Formula  Symmetry  Functional  Remark  Result
Na₄Ni₃Pd₃  Cm  HISS  doubtful: the cell isn't fully relaxed  DOS near E_F (about ±0.4 eV) 0.208 states/eV per atom; electron spin polarization in an energy window around E_F -4.77 %; maximum spin magnetic moment on a single atom 1.019 μB; mixing energy relative to Na₂Pd₃ and Na₂Ni₃ in the Immm structure -146.3 meV per atom
Rh₃W  P6₃/mmc  HSE06  -  DOS near E_F (about ±0.4 eV) 0.538 states/eV per atom
GeIr  Pnma  optB88-vdW  -  DOS near E_F (about ±0.4 eV) 0.510 states/eV per atom
AgAuIn4  P4/mmm  PBEsol  -  DOS near E_F (about ±0.4 eV) 0.339 states/eV per atom; largest normal-mode wavenumber at the simulation cell's Brillouin-zone center 153.7 cm⁻¹; mixing energy relative to AuIn₂ and AgIn₂ in the Fm3̄m structure 0.593 meV per atom